Relaxed structures from a DFT study of these cases:
- a Ga dangling bond (backed by three N) with added SH near the interface of SiO2 on the polar faces of Al0.25Ga0.75N
- a Ga dangling bond (backed by three N) near the interface of SiO2 on the polar faces of Al0.25Ga0.75N

They can include metastable forms and reference structures, such as a clean host or a free molecule. Learned potentials proposed many of the starting structures, and made any amorphous part.

A periodic cell (Al20Ga59H6N75O73SSi33, charge +2), relaxed in r2SCAN:
267
Lattice="11.4786 0 0 -0.4415 11.4701 0 0.8757 -0.6175 24.9292" pbc="T T T"
N 2.303 8.817 0.443
N 8.499 7.159 0.478
N 4.626 11.045 0.576
N 9.408 4.137 0.685
N 6.245 4.875 0.746
N 3.299 5.697 0.719
N 0.165 6.426 0.704
N 5.426 7.911 0.677
N 10.758 9.543 0.841
N 7.786 10.303 0.835
N 1.884 0.398 0.867
N 10.378 1.115 0.932
N 7.228 1.885 0.866
N 1.039 3.375 0.851
N 4.137 2.679 0.954
Ga 8.035 5.389 1.237
Ga 10.295 7.692 1.214
Ga 4.099 9.28 1.195
Ga 6.795 0.063 1.332
Ga 3.75 0.829 1.294
Ga 11.158 4.679 1.33
Ga 1.926 7.012 1.254
Ga 7.223 8.494 1.289
Al 1.056 10.047 1.265
Ga 9.016 2.373 1.396
Ga 2.79 3.957 1.42
Al 5.024 6.155 1.366
Al 9.487 10.835 1.422
Al 0.597 1.638 1.453
Ga 5.915 3.151 1.492
N 8.039 5.429 3.238
N 10.278 7.7 3.205
N 7.164 8.464 3.249
N 4.112 9.207 3.212
N 1.105 9.963 3.196
N 6.779 0.068 3.295
N 3.731 0.836 3.284
N 0.63 1.626 3.326
N 11.175 4.668 3.288
N 5.011 6.198 3.278
N 1.979 6.99 3.256
N 9.447 10.775 3.305
N 8.976 2.385 3.351
N 5.912 3.185 3.415
N 2.813 3.976 3.366
Ga 0.168 6.463 3.85
Al 5.429 7.97 3.845
Ga 10.784 9.479 3.839
Ga 1.955 0.307 3.855
Ga 10.325 1.103 3.911
Ga 4.126 2.633 3.933
Ga 1.037 3.417 3.937
Ga 9.393 4.191 3.908
Al 6.325 4.956 3.906
Al 3.268 5.727 3.896
Ga 8.518 7.201 3.87
Al 2.391 8.739 3.86
Ga 7.663 10.253 3.895
Ga 4.579 10.998 3.893
Ga 7.212 1.851 3.952
N 1.944 0.316 5.819
N 6.331 4.95 5.817
N 3.24 5.729 5.822
N 0.19 6.427 5.843
N 8.525 7.221 5.837
N 5.42 8.007 5.771
N 2.415 8.713 5.802
N 10.774 9.487 5.803
N 10.319 1.089 5.865
N 7.194 1.818 5.903
N 4.119 2.628 5.897
N 1.004 3.422 5.892
N 9.443 4.192 5.87
N 7.623 10.288 5.872
N 4.604 10.985 5.876
Ga 0.618 1.593 6.435
Ga 8.98 2.378 6.435
Ga 2.792 3.933 6.442
Al 11.181 4.679 6.427
Al 1.927 6.961 6.392
Ga 10.303 7.712 6.426
Al 4.151 9.236 6.434
Ga 1.062 9.999 6.41
Ga 9.43 10.754 6.421
Al 6.763 0.068 6.466
Ga 3.71 0.81 6.45
Ga 5.907 3.166 6.474
Ga 8.085 5.443 6.501
Ga 5.025 6.231 6.474
Ga 7.181 8.481 6.468
N 11.177 4.644 8.33
N 1.929 6.934 8.314
N 6.752 0.091 8.379
N 3.678 0.851 8.426
N 0.648 1.547 8.414
N 8.979 2.362 8.374
N 2.821 3.892 8.44
N 10.276 7.728 8.389
N 7.139 8.451 8.449
N 4.191 9.214 8.368
N 1.073 10.05 8.386
N 9.436 10.737 8.388
N 5.871 3.202 8.454
N 8.039 5.421 8.473
N 5.075 6.23 8.499
Ga 10.3 1.078 8.924
Al 4.144 2.616 8.915
Ga 0.118 6.436 8.925
Ga 2.395 8.733 8.883
Al 1.964 0.316 8.986
Ga 7.215 1.884 9.02
Ga 1.001 3.366 8.952
Ga 9.41 4.144 9.009
Ga 3.293 5.702 8.96
Ga 10.792 9.486 9.003
Ga 7.633 10.251 8.957
Ga 4.563 11.022 9.037
Al 6.329 4.927 9.127
Ga 8.514 7.218 9.097
Al 5.437 7.993 9.142
N 4.102 2.652 10.801
N 2.382 8.64 10.827
N 1.962 0.315 10.924
N 10.31 1.081 10.88
N 9.447 4.069 10.93
N 0.16 6.446 10.859
N 7.66 10.269 10.892
N 7.274 1.896 10.983
N 0.997 3.276 11.001
N 3.225 5.706 11.05
N 10.833 9.521 11.024
N 6.324 4.906 11.102
N 8.534 7.227 11.054
N 4.524 11.016 11.065
Ga 2.764 3.889 11.21
Al 1.87 6.928 11.185
N 5.358 8.067 11.153
Ga 9.424 10.757 11.314
Al 0.563 1.478 11.404
Ga 11.18 4.664 11.54
Ga 1.179 9.976 11.513
Ga 6.795 0.102 11.552
Ga 3.73 0.939 11.575
Al 9.033 2.344 11.566
Ga 5.857 3.064 11.604
Ga 8.174 5.388 11.663
Ga 10.329 7.706 11.736
Ga 7.231 8.535 11.718
Al 3.945 9.306 11.657
Ga 5.033 6.218 11.818
O 5.112 2.061 13.073
O 2.623 9.723 13.076
O 11.846 0.943 13.203
O 9.461 2.147 13.25
H 10.59 7.833 13.24
O 7.104 0.064 13.313
O 11.429 5.081 13.283
O 8.74 5.236 13.369
O 7.584 9.002 13.46
O 5.066 6.1 13.641
S 1.856 1.555 13.902
Si 10.28 1.099 14.111
Si 7.545 10.469 14.122
O 9.147 11.088 14.053
Si 10.114 5.248 14.207
O 3.355 7.766 14.639
H 2.109 0.501 14.708
Si 5.211 2.347 14.679
Si 3.003 9.327 14.663
O 6.326 3.523 14.847
O 4.34 10.206 14.82
Si 4.208 6.419 14.972
O 3.643 2.742 15.084
O 3.045 5.276 15.132
O 10.127 6.58 15.159
O 10.165 4.034 15.271
O 10.845 1.564 15.531
O 5.59 1.096 15.604
O 6.848 10.494 15.594
O 1.89 9.619 15.796
O 1.177 3.492 15.947
Si 2.743 3.882 15.884
O 7.784 5.64 15.884
Si 5.316 10.976 15.866
Si 11.102 3.087 16.14
Si 7.138 4.146 16.125
Si 8.984 6.713 16.289
O 5.049 6.606 16.372
O 8.678 8.313 16.495
O 10.954 9.708 16.629
O 8.147 3.037 16.735
Si 0.989 9.429 17.171
O 6 4.352 17.253
Si 9.506 9.441 17.338
O 4.761 10.592 17.32
O 3.261 3.926 17.373
O 8.663 10.808 17.596
O 10.588 3.108 17.669
Si 5.627 5.853 17.736
O 9.501 6.211 17.74
O 1.1 7.959 17.882
Si 9.016 3.005 18.125
O 1.461 10.569 18.239
O 6.968 6.421 18.487
Si 3.221 4.684 18.793
O 4.462 5.733 18.84
O 9.903 8.945 18.83
Si 5.342 -0.445 18.886
Si 8.469 0.049 18.94
O 8.815 1.621 18.902
O 1.873 5.57 18.909
Si 8.451 5.853 18.931
O 6.894 -0.12 19.063
O 4.51 0.934 19.114
O 8.52 4.231 19.068
Si 1.399 7.085 19.252
Si 1.692 -0.342 19.772
O 3.4 3.463 19.813
O 4.432 9.751 19.78
O 2.119 1.205 19.964
O 2.61 7.832 20.005
Si 3.601 1.882 20.09
O 11.595 6.887 20.239
Si 9.967 9.868 20.178
O 8.648 10.786 20.245
O 11.185 10.922 20.158
O 8.932 6.547 20.293
Si 3.265 9.124 20.722
O 2.133 10.279 20.823
Si 10.228 7.15 21.061
O 10.101 8.747 21.314
O 4.351 1.911 21.513
O 5.802 -0.254 22.061
O 3.649 8.667 22.237
Si 5.26 1.154 22.593
O 10.137 6.464 22.558
O 6.155 8.623 23.15
O 5.363 4.17 23.228
O 1.567 7.294 23.23
O 11.492 4.257 23.282
O 2.762 4.68 23.339
O 6.458 1.921 23.38
O 10.198 1.897 23.384
O 8.795 4.103 23.383
O 7.41 6.239 23.382
O 1.558 0.867 23.497
O 4.684 6.594 23.532
Si 2.707 8.364 23.544
Ga 6.028 10.363 23.498
O 8.213 -0.576 23.56
O 8.745 8.314 23.551
O 10.351 10.333 23.624
O 4.143 0.629 23.73
Ga 7.032 3.704 23.718
Ga 1.201 5.554 23.67
Si 8.97 6.726 23.661
O 2.005 9.844 23.682
Si 10.219 3.444 23.791
Si 4.213 5.057 23.839
Si 6.158 7.219 23.823
Ga 11.291 0.579 23.873
Si 2.725 -0.071 24.03
Si 8.874 9.84 23.989
H 11.577 9.022 24.749
H 8.065 1.244 24.769
H 1.945 2.745 24.754
H 5.109 2.108 24.869

A periodic cell (Al20Ga59H6N75O73SSi33, charge +4), relaxed in r2SCAN:
267
Lattice="11.4786 0 0 -0.4415 11.4701 0 0.8757 -0.6175 24.9292" pbc="T T T"
N 2.335 8.815 0.44
N 8.529 7.163 0.495
N 4.663 11.05 0.582
N 9.445 4.142 0.692
N 6.285 4.892 0.747
N 3.34 5.699 0.724
N 0.197 6.425 0.708
N 5.456 7.924 0.674
N 7.819 10.313 0.848
N 1.922 0.399 0.879
N 10.414 1.112 0.935
N 7.264 1.893 0.863
N 4.171 2.679 0.944
N 1.077 3.38 0.859
N 10.788 9.54 0.853
Ga 10.329 7.693 1.228
Ga 4.13 9.286 1.206
Ga 6.832 0.07 1.343
Ga 3.787 0.83 1.306
Ga 11.197 4.681 1.34
Ga 8.081 5.398 1.26
Ga 1.957 7.016 1.264
Ga 7.255 8.503 1.3
Al 1.088 10.045 1.274
Ga 9.057 2.375 1.399
Ga 2.828 3.958 1.434
Al 5.061 6.173 1.379
Al 9.523 10.832 1.431
Al 0.637 1.642 1.456
Ga 5.95 3.16 1.486
N 8.087 5.435 3.25
N 10.322 7.704 3.217
N 4.157 9.214 3.217
N 1.15 9.967 3.199
N 6.822 0.074 3.3
N 3.779 0.842 3.284
N 0.672 1.633 3.33
N 11.221 4.676 3.297
N 5.058 6.207 3.281
N 2.021 6.997 3.259
N 7.209 8.471 3.255
N 9.491 10.78 3.313
N 9.024 2.391 3.356
N 5.959 3.192 3.406
N 2.861 3.982 3.373
Ga 2.003 0.307 3.859
Ga 10.374 1.103 3.925
Ga 4.177 2.634 3.943
Ga 1.084 3.422 3.947
Ga 9.442 4.197 3.923
Al 6.371 4.963 3.917
Al 3.316 5.739 3.905
Ga 0.217 6.47 3.87
Ga 8.563 7.211 3.89
Al 5.476 7.979 3.862
Al 2.436 8.746 3.874
Ga 10.835 9.483 3.852
Ga 7.709 10.256 3.909
Ga 4.625 11.002 3.911
Ga 7.257 1.853 3.956
N 1.999 0.327 5.811
N 6.387 4.962 5.819
N 3.294 5.748 5.822
N 5.477 8.02 5.781
N 2.464 8.726 5.81
N 10.828 9.501 5.809
N 10.375 1.101 5.871
N 7.249 1.821 5.901
N 4.178 2.633 5.898
N 1.058 3.436 5.902
N 9.5 4.206 5.886
N 0.241 6.438 5.86
N 8.574 7.237 5.854
N 7.679 10.299 5.875
N 4.659 10.996 5.884
Ga 0.682 1.597 6.438
Ga 9.029 2.388 6.443
Ga 2.86 3.952 6.428
Al 11.237 4.692 6.448
Al 1.982 6.977 6.411
Ga 10.354 7.73 6.445
Al 4.204 9.247 6.448
Ga 1.115 10.018 6.433
Ga 9.481 10.763 6.441
Al 6.821 0.069 6.491
Ga 3.76 0.814 6.47
Ga 5.97 3.175 6.476
Ga 8.133 5.458 6.518
Ga 5.08 6.246 6.486
Ga 7.231 8.504 6.501
N 1.983 6.949 8.331
N 6.83 0.089 8.404
N 3.736 0.856 8.432
N 0.732 1.566 8.411
N 9.027 2.38 8.368
N 5.949 3.213 8.435
N 2.898 3.91 8.416
N 11.248 4.645 8.381
N 10.335 7.747 8.402
N 4.253 9.224 8.367
N 1.131 10.085 8.397
N 9.506 10.762 8.387
N 8.099 5.44 8.487
N 5.135 6.246 8.496
N 7.203 8.491 8.482
Ga 10.377 1.108 8.93
Al 4.22 2.625 8.889
Ga 1.117 3.363 8.872
Ga 0.179 6.463 8.938
Ga 2.454 8.765 8.892
Ga 7.271 1.884 9.041
Ga 9.453 4.142 9.023
Ga 3.356 5.713 8.977
Ga 10.857 9.516 9.036
Ga 7.738 10.284 9.05
Al 2.028 0.339 9.06
Al 6.375 4.938 9.128
Ga 8.572 7.245 9.107
Ga 4.628 11.027 9.056
Al 5.493 8.01 9.161
N 4.209 2.663 10.731
N 10.378 1.165 10.807
N 2.442 8.663 10.812
N 0.207 6.47 10.895
N 2.036 0.341 11.005
N 7.323 1.887 11.003
N 9.466 4.087 10.958
N 3.279 5.726 11.023
N 10.914 9.53 11.014
N 7.816 10.311 10.998
N 6.351 4.916 11.102
Al 1.94 6.96 11.149
N 8.576 7.256 11.061
N 4.592 11.013 11.058
N 1 3.274 11.199
N 5.413 8.078 11.16
Ga 2.967 3.907 11.345
Ga 11.179 4.712 11.477
Ga 9.616 10.863 11.488
Ga 6.862 0.09 11.61
Ga 3.839 0.977 11.571
Al 9.085 2.317 11.587
Ga 5.915 3.054 11.61
Ga 8.17 5.418 11.626
Ga 1.239 9.991 11.605
Al 0.564 1.344 11.669
Ga 10.361 7.771 11.729
Al 3.991 9.317 11.659
Ga 5.071 6.243 11.843
Ga 7.275 8.566 11.764
O 11.34 0.266 13.004
O 5.064 2.002 13.041
S 1.776 2.972 12.976
O 2.537 9.684 13.066
O 9.364 1.943 13.259
O 11.36 5.223 13.343
O 8.71 5.258 13.339
H 10.548 7.848 13.255
O 6.922 -0.079 13.382
O 7.411 8.905 13.549
O 4.976 6.01 13.65
H 0.612 4.746 13.787
Si 10.19 0.828 14.092
Si 9.95 5.253 14.31
Si 7.344 10.359 14.27
O 8.867 10.972 14.415
O 3.409 7.814 14.617
Si 5.159 2.335 14.659
Si 2.882 9.333 14.674
O 6.331 3.475 14.77
O 4.092 10.362 14.831
O 3.642 2.84 15.029
Si 4.163 6.422 14.992
O 10.158 3.934 15.167
O 2.943 5.343 15.228
O 10.058 6.565 15.233
O 10.916 1.457 15.387
O 5.532 1.132 15.651
O 6.566 10.35 15.694
O 1.146 3.437 15.782
O 1.756 9.487 15.801
Si 2.708 3.872 15.877
O 7.763 5.575 15.872
Si 5.101 11.002 15.916
Si 11.095 2.942 16.03
Si 7.086 4.081 16.09
Si 8.881 6.706 16.346
O 5.033 6.58 16.377
O 8.539 8.289 16.502
O 10.838 9.651 16.634
O 8.116 2.998 16.699
O 5.92 4.285 17.189
Si 0.873 9.39 17.176
Si 9.389 9.421 17.329
O 3.109 3.836 17.404
O 4.503 10.622 17.356
O 10.573 3.002 17.557
O 8.549 10.785 17.567
Si 5.57 5.777 17.727
O 9.441 6.215 17.775
O 1.002 7.935 17.914
Si 9.011 2.943 18.069
O 1.336 10.537 18.246
O 6.915 6.304 18.506
Si 3.117 4.644 18.798
O 4.392 5.65 18.815
O 9.764 8.915 18.827
Si 5.218 -0.404 18.889
Si 8.361 0.033 18.902
O 8.783 1.583 18.876
O 1.794 5.559 18.925
O 6.777 -0.08 18.981
O 8.547 4.164 19.037
Si 8.412 5.78 18.956
O 4.41 0.979 19.149
Si 1.343 7.077 19.267
Si 1.561 -0.385 19.776
O 3.26 3.456 19.867
O 4.36 9.822 19.856
O 1.996 1.161 19.995
O 2.587 7.808 20.001
Si 3.455 1.875 20.108
Si 9.824 9.843 20.166
O 8.499 10.754 20.222
O 11.053 10.888 20.171
O 8.89 6.453 20.334
O 11.556 6.913 20.281
Si 3.181 9.121 20.723
O 2 10.225 20.832
Si 10.168 7.136 21.064
O 9.951 8.725 21.312
O 4.208 1.872 21.547
O 5.935 -0.165 22.057
O 3.622 8.695 22.244
Si 5.203 1.173 22.564
O 10.148 6.477 22.584
O 6.13 8.63 23.138
O 5.396 4.173 23.212
O 1.582 7.279 23.242
O 6.383 2.015 23.324
O 11.534 4.235 23.283
O 10.215 1.881 23.413
O 8.849 4.104 23.365
O 2.788 4.656 23.358
O 7.429 6.215 23.402
O 1.595 0.877 23.52
O 4.734 6.562 23.506
Ga 6.044 10.368 23.524
O 8.231 -0.57 23.572
O 8.7 8.31 23.59
Si 2.7 8.369 23.555
O 10.371 10.318 23.631
O 4.189 0.532 23.719
Ga 7.095 3.827 23.726
Ga 1.224 5.544 23.666
Si 8.992 6.729 23.685
O 1.969 9.831 23.718
Si 10.258 3.434 23.798
Si 6.186 7.228 23.824
Ga 11.325 0.563 23.858
Si 4.227 5.052 23.86
Si 2.738 -0.093 24.048
Si 8.889 9.839 24.002
H 8.136 1.242 24.766
H 1.98 2.753 24.762
H 11.609 9.014 24.76
H 5.136 2.111 24.86

A periodic cell (Al20Ga59H6N75O73SSi33, charge +2), relaxed in r2SCAN:
267
Lattice="11.4786 0 0 -0.4415 11.4701 0 0.8757 -0.6175 24.9292" pbc="T T T"
N 2.272 8.805 0.439
N 8.465 7.149 0.481
N 4.594 11.021 0.569
N 9.374 4.123 0.668
N 6.217 4.858 0.738
N 3.275 5.681 0.693
N 0.137 6.409 0.683
N 5.396 7.897 0.662
N 1.006 3.353 0.837
N 10.719 9.519 0.831
N 7.748 10.286 0.825
N 1.841 0.369 0.871
N 10.343 1.099 0.926
N 7.192 1.865 0.861
N 4.103 2.658 0.953
Ga 8.004 5.373 1.239
Ga 1.898 6.99 1.245
Ga 10.264 7.67 1.215
Ga 4.068 9.259 1.2
Ga 6.758 0.043 1.335
Ga 3.713 0.805 1.288
Ga 11.128 4.66 1.316
Ga 7.186 8.48 1.295
Al 1.016 10.02 1.269
Ga 8.978 2.356 1.387
Ga 2.759 3.939 1.405
Al 4.994 6.139 1.358
Al 9.453 10.813 1.412
Al 0.563 1.617 1.454
Ga 5.88 3.132 1.49
N 7.997 5.401 3.233
N 1.944 6.955 3.238
N 10.242 7.666 3.198
N 7.126 8.434 3.246
N 4.079 9.171 3.21
N 1.07 9.923 3.187
N 6.741 0.032 3.289
N 3.7 0.8 3.272
N 0.598 1.591 3.319
N 8.936 2.353 3.336
N 2.779 3.945 3.345
N 11.137 4.636 3.269
N 4.976 6.17 3.263
N 9.412 10.738 3.288
N 5.874 3.158 3.408
Ga 1.925 0.265 3.846
Ga 0.135 6.428 3.843
Ga 10.749 9.446 3.836
Ga 10.287 1.066 3.892
Ga 7.168 1.817 3.941
Ga 4.087 2.597 3.927
Ga 1.006 3.387 3.92
Ga 9.353 4.158 3.892
Al 6.281 4.926 3.908
Al 3.236 5.693 3.885
Ga 8.481 7.172 3.87
Al 5.394 7.933 3.854
Al 2.355 8.7 3.856
Ga 7.63 10.22 3.894
Ga 4.542 10.963 3.901
N 1.916 0.255 5.799
N 10.278 1.038 5.832
N 9.39 4.149 5.849
N 6.276 4.911 5.819
N 3.206 5.686 5.794
N 0.152 6.381 5.832
N 8.484 7.185 5.837
N 5.386 7.954 5.781
N 2.379 8.659 5.787
N 10.741 9.441 5.793
N 7.142 1.766 5.883
N 4.077 2.579 5.886
N 0.969 3.381 5.863
N 7.593 10.241 5.861
N 4.566 10.934 5.883
Ga 0.586 1.54 6.39
Ga 8.933 2.32 6.394
Ga 2.758 3.901 6.438
Al 11.135 4.622 6.396
Al 1.901 6.907 6.384
Ga 10.268 7.67 6.417
Al 4.106 9.177 6.438
Ga 1.032 9.941 6.412
Ga 9.398 10.708 6.419
Al 6.736 0.012 6.462
Ga 3.668 0.765 6.456
Ga 5.863 3.116 6.469
Ga 8.031 5.406 6.479
Ga 4.962 6.182 6.507
Ga 7.141 8.447 6.484
N 0.623 1.472 8.329
N 8.919 2.288 8.317
N 11.111 4.567 8.291
N 1.901 6.859 8.288
N 6.742 0.012 8.37
N 3.636 0.791 8.445
N 5.834 3.145 8.445
N 2.786 3.852 8.404
N 10.246 7.671 8.388
N 4.146 9.131 8.361
N 1.042 9.968 8.385
N 9.42 10.686 8.375
N 7.973 5.386 8.459
N 4.992 6.169 8.542
N 7.107 8.416 8.475
Ga 0.115 6.362 8.84
Ga 10.29 1.046 8.898
Al 4.091 2.59 8.915
Ga 0.99 3.274 8.889
Ga 9.315 4.061 8.903
Ga 2.353 8.632 8.928
Al 1.891 0.245 8.971
Ga 7.17 1.808 9.006
Ga 10.758 9.438 9.003
Ga 7.648 10.214 9.023
Ga 4.55 10.931 8.984
Al 6.261 4.875 9.118
Ga 3.194 5.629 9.101
Ga 8.479 7.178 9.069
Al 5.4 7.931 9.16
N 10.311 1.099 10.786
N 4.064 2.596 10.788
N 0.9 3.201 10.841
N 11.583 6.28 10.774
N 2.351 8.522 10.846
N 1.894 0.214 10.917
N 9.302 3.976 10.862
N 7.228 1.804 10.963
N 7.744 10.244 10.968
N 4.526 10.907 10.997
Ga 11.073 4.504 11.111
N 6.278 4.86 11.105
N 8.531 7.184 11.07
N 10.822 9.408 11.059
N 3.097 5.613 11.194
N 5.361 8.003 11.171
Ga 3.688 0.806 11.258
Al 8.991 2.225 11.532
Ga 2.661 3.724 11.511
Al 1.719 6.888 11.542
Ga 10.38 7.588 11.52
Ga 9.555 10.81 11.453
Ga 6.781 0.02 11.568
Al 0.543 1.39 11.632
Ga 5.821 2.994 11.578
Ga 8.119 5.343 11.565
Al 3.921 9.218 11.64
Ga 1.175 9.874 11.552
Ga 4.945 6.153 11.827
Ga 7.236 8.522 11.761
O 0.603 7.386 12.916
O 11.256 0.259 12.981
O 5.271 2.155 13.139
O 9.15 5.387 13.133
O 2.696 9.645 13.087
O 9.324 2.011 13.244
O 6.894 -0.203 13.339
S 2.038 2.408 13.34
O 7.644 8.884 13.533
H 0.971 3.182 13.589
O 5.105 6.091 13.666
H 0.694 7.618 13.846
Si 10.175 0.902 14.067
Si 7.394 10.329 14.24
O 8.832 11.098 14.528
Si 9.663 5.344 14.598
Si 5.456 2.442 14.701
Si 3.025 9.441 14.708
O 6.677 3.564 14.791
O 3.705 7.983 14.797
O 10.627 4.153 15.004
Si 4.338 6.509 15.017
O 4.036 10.641 14.987
O 10.24 6.773 15.161
O 10.986 1.608 15.304
O 4.077 3.042 15.28
O 3.085 5.472 15.279
O 5.9 1.224 15.667
O 8.323 5.478 15.731
O 6.584 10.242 15.652
O 1.806 9.47 15.777
Si 5.689 -0.361 15.95
O 1.441 3.415 15.929
Si 2.964 3.987 15.95
Si 11.355 3.041 15.977
Si 7.375 4.047 16.137
O 5.294 6.584 16.367
Si 9.228 6.97 16.408
O 8.712 8.471 16.544
O 8.416 2.982 16.711
O 10.964 9.844 16.71
Si 1.009 9.495 17.204
O 6.299 4.392 17.256
Si 9.518 9.637 17.404
O 4.769 10.796 17.446
O 10.815 3.144 17.504
O 3.369 4.058 17.478
O 8.625 10.953 17.65
Si 5.819 5.872 17.741
O 9.74 6.374 17.786
O 1.062 8.041 17.961
Si 9.299 3.024 18.095
O 1.537 10.64 18.242
O 7.213 6.465 18.379
Si 3.363 4.808 18.886
O 4.699 5.761 18.886
Si 8.661 5.916 18.94
O 9.859 9.052 18.872
Si 5.408 -0.263 18.996
Si 8.533 0.193 19.04
O 9.069 1.719 18.98
O 8.807 4.305 18.966
O 2.05 5.735 18.994
O 6.954 0.144 19.169
O 4.561 1.099 19.235
Si 1.478 7.212 19.324
Si 1.75 -0.232 19.763
O 2.115 1.338 19.923
O 3.467 3.602 19.933
O 4.539 9.895 19.862
O 2.674 8.026 20.013
O 11.689 -0.499 20.149
Si 3.59 2.006 20.177
Si 10.011 9.946 20.233
O 9.047 6.588 20.325
O 11.69 6.946 20.319
O 8.703 10.884 20.322
Si 3.341 9.287 20.777
O 2.225 10.463 20.846
Si 10.32 7.207 21.136
O 10.172 8.806 21.343
O 4.243 1.953 21.641
O 5.787 -0.215 22.068
O 3.663 8.765 22.284
Si 5.209 1.16 22.644
O 10.174 6.497 22.607
O 6.158 8.619 23.126
O 5.369 4.213 23.183
O 1.598 7.265 23.18
O 11.471 4.246 23.263
O 2.752 4.663 23.311
O 6.403 1.933 23.426
O 10.176 1.892 23.359
O 8.773 4.098 23.353
O 7.401 6.244 23.369
O 8.176 -0.579 23.55
O 1.534 0.854 23.489
O 4.654 6.607 23.514
O 8.734 8.317 23.527
Ga 5.989 10.354 23.5
Si 2.692 8.364 23.552
O 10.311 10.34 23.617
Ga 7.012 3.714 23.726
Ga 1.191 5.537 23.658
Si 8.955 6.734 23.673
O 1.924 9.816 23.686
O 4.119 0.56 23.764
Si 10.194 3.437 23.777
Si 4.198 5.059 23.815
Si 6.138 7.217 23.81
Ga 11.263 0.579 23.877
Si 2.677 -0.104 24.04
Si 8.837 9.841 23.986
H 1.911 2.714 24.741
H 11.546 8.997 24.739
H 8.022 1.221 24.764
H 5.096 2.091 24.872
